{"formula": "Ti2TaFe", "sg": "P4/mmm", "case": "(110) surface, 10.5 Å film", "xc": "HSE06", "computed energy gap [eV]": 0.0}
{"formula": "magnesium platinum silver oxide Mg2PtAg3O6", "case": "thin (010)-oriented layer, thickness ≈ 14 Å, indexed as {11-20} in the underlying hexagonal cell, Sr substituted for the outermost Mg", "xc": "HSE06", "computed energy gap [eV]": 0.0}
{"formula": "Sr-Rh-Sn compound SrRh2Sn2", "sg": "P4/nmm, #129", "case": "(100) surface, t_film = 9.0 Å", "xc": "LDA", "computed energy gap [eV]": 0.0}
{"formula": "Pd2AsTe", "sg": "P2_1/c, #14", "xc": "HSE06", "computed energy gap [eV]": 0.0}